First-principles data

According to r2SCAN+U, CuCrTeO$_6$ [P4$_2$nm] has a largest atomic moment of 2.28 μB, a magnetisation of 0.13 T, a size of the spin polarisation at Fermi level of 100 % and a lead of parallel spins over the best other order of -84 meV per magnetic atom.
At the r2SCAN level, LiCu$_2$F$_5$ [C2/c] shows a largest atomic moment of 0.76 μB, a magnetisation of 0.00 T and a lead of parallel spins over the best other order of -10 meV per magnetic atom.
At the r2SCAN+rVV10 level, Mn$_3$ZnN antiperovskite (remark: the magnetic order is undecided) shows a largest atomic moment of 3.11 μB, a magnetisation of 0.00 T, a size of the spin polarisation at Fermi level of 0.00 % and a lead of parallel spins over the best other order of -2 meV per magnetic atom. Experiment gives it an ordered moment of 0.617 μB (cubic, for Mn, 4.2 K, Mn I site).
According to r2SCAN, NbMnPd$_6$ [P4/mmm] has a largest atomic moment of 4.23 μB, a magnetisation of 0.00 T, a size of the spin polarisation at Fermi level of 0.00 % and a lead of parallel spins over the best other order of -28 meV per magnetic atom.
According to r2SCAN+U, V$_5$O$_9$ [P1] has a largest atomic moment of 1.39 μB, a magnetisation of 0.58 T and a lead of parallel spins over the best other order of 11 meV per magnetic atom.
According to r2SCAN+U, Ca$_8$Fe$_5$Al$_3$O$_{20}$ [P1] has a largest atomic moment of 3.93 μB, a magnetisation of 0.00 T and a lead of parallel spins over the best other order of -122 meV per magnetic atom.
According to r2SCAN, Co13Cu2 [P-1] has a largest atomic moment of 2.07 μB, a magnetisation of 1.75 T, a size of the spin polarisation at Fermi level of 68 % and a lead of parallel spins over the best other order of 76 meV per magnetic atom.
According to r2SCAN+rVV10, CuV$_2$Te$_4$ [Pm] has a largest atomic moment of 1.93 μB, a magnetisation of 0.25 T, a size of the spin polarisation at Fermi level of 41 % and a lead of parallel spins over the best other order of 10 meV per magnetic atom.
At the r2SCAN level, Mn6Rh5Ga [Cmmm] shows a largest atomic moment of 3.77 μB, a magnetisation of 0.00 T, a size of the spin polarisation at Fermi level of 0.00 % and a lead of parallel spins over the best other order of -127 meV per magnetic atom.
According to r2SCAN+rVV10, Mg$_4$Hg$_{11}$MnSe$_{16}$ [I-42m] (remark: the magnetic order is undecided) has a largest atomic moment of 4.28 μB, a magnetisation of 0.07 T and a lead of parallel spins over the best other order of -1 meV per magnetic atom.
At the HSE06 level, CaAgMg$_{28}$Cr$_2$O$_{32}$ [Fmm2] (remark: the magnetic order is undecided) shows a largest atomic moment of 2.98 μB and a magnetisation of 0.13 T.
According to r2SCAN+U, Y$_{16}$TaMo$_{15}$O$_{48}$ [P-1] has a largest atomic moment of 1.68 μB, a magnetisation of 0.01 T and a lead of parallel spins over the best other order of -49 meV per magnetic atom.
According to r2SCAN, Li$_7$Mo$_{12}$S$_{16}$ [P1] (remark: the magnetic order is undecided) has a largest atomic moment of 0.15 μB, a magnetisation of 0.01 T, a size of the spin polarisation at Fermi level of 25 % and a lead of parallel spins over the best other order of 0.0 meV per magnetic atom.
According to r2SCAN+rVV10, Sm$_{16}$MoZn$_7$Sb$_{32}$ [I-42m] (remark: 4f moments left out; the magnetic order is undecided) has a largest atomic moment of 0.68 μB, a magnetisation of 0.01 T, a size of the spin polarisation at Fermi level of 21 % and a lead of parallel spins over the best other order of 2 meV per magnetic atom.
At the r2SCAN+rVV10 level, Hg$_8$Cd$_7$NbTe$_8$Se$_8$ [P1] (remark: the magnetic order is undecided) shows a largest atomic moment of 1.29 μB, a magnetisation of 0.03 T, a size of the spin polarisation at Fermi level of 47 % and a lead of parallel spins over the best other order of -1 meV per magnetic atom.
At the r2SCAN level, CoNb$_4$S$_8$ [P6$_3$/mmc] shows a largest atomic moment of 2.04 μB, a magnetisation of 0.00 T, a size of the spin polarisation at Fermi level of 0.00 % and a lead of parallel spins over the best other order of -24 meV per magnetic atom.